formula  space group  system  functional  remark  result  measured
TiZrSi₂  P2₁/m, no. 11  +1% biaxial strain parallel to (100)  SevenNet-0 (machine-learned potential)  -  energy relative to the unstrained cell 2.513 meV/atom; mean in-plane stress, positive in tension 2.408 GPa  -
rutile-type iridium(IV) oxide  -  at 4 GPa  PBEsol  -  lattice constant a 4.460 Å; lattice constant c 3.158 Å; density 11.86 g/cm³; mean distance to the nearest neighbour 1.949 Å; shortest distance from Ir to its first shell of neighbours 1.949 Å; longest distance from Ir to its first shell of neighbours 1.986 Å  IrO2 (rutile, P42/mnm) at ambient pressure: a = 4.49, c = 3.14 Å; IrO2 (tetragonal, P42/mnm) at ambient pressure: density = 11.7 g/cm³ (298 K)
In₂MgN₂  R3̄m, no. 166  -  PBE+D3  doubtful: the gap is so narrow that the bands may be crossed or inverted  theoretical band gap 0.14 eV  -
BiLiCs₂Br₆  Fm3̄m, no. 225  -  PBE  -  hole mass (harmonic mean over directions) 1.729 m_e  -
Mo2SeS3  -  sheet, +2.4% uniaxial strain along a shortest lattice vector  PBE  -  theoretical band gap 1.41 eV  -
Ag₃Fe₃Sb₂  P4mm, no. 99  -  PBE  -  net magnetic moment 0.86 μB per atom  -
Al₂YTiO₆  Imm2, no. 44  -  HSE06  -  net magnetic moment 0.10 μB per atom  -
TiZrPb₂Se₆  Cm, no. 8  -  PBEsol  -  theoretical smallest direct gap 0.426 eV  -